First-principles data

Q: What does r²SCAN+U give for double perovskite Ba2MnWO6 (Fm-3m)?
A: The magnetic moment is 0.00 μ_B/atom.